Computed values

CdSnSeTe in P4/mmm, on the lattice of PbSnSeTe / DFT-PBEsol / mean distance to the nearest neighbour: 3.094 Å / mean distance from the Cd site to its 6 nearest neighbours: 3.104 Å